With r²SCAN+rVV10, we obtain for Ga2Mg29Te32 [P-42m] a shear modulus of elasticity of 13 GPa and a Young modulus of 34 GPa.
Calculations on Sr8O7(O2) [C2/c] with DFT-r2SCAN yield a shear modulus of elasticity of 56 GPa and a Young modulus of 140 GPa.
With DFT-r2SCAN, we obtain for K3Se14Sn4Y15 [P-1] a shear modulus of elasticity of 35 GPa and a Young modulus of 87 GPa.
With DFT-r2SCAN, we obtain for MoV [Pm-3m] a shear modulus of elasticity of 65.7 GPa and a Young modulus of 180 GPa.
With r²SCAN+rVV10, we obtain for Be3Br6Hg [R-3] a shear modulus of elasticity of 6 GPa and a Young modulus of 15 GPa.
With DFT-r2SCAN, we obtain for ZnCN2 (zinc cyanamide) [I-42d] a shear modulus of elasticity of 24 GPa and a Young modulus of 65 GPa.
Calculations on NdCo3Si2 [P6/mmm] with DFT-r2SCAN yield a shear modulus of elasticity of 109 GPa and a Young modulus of 271 GPa.
With DFT-r2SCAN, we obtain for Hf2N2P [P63/mmc] a shear modulus of elasticity of 67 GPa and a Young modulus of 177 GPa.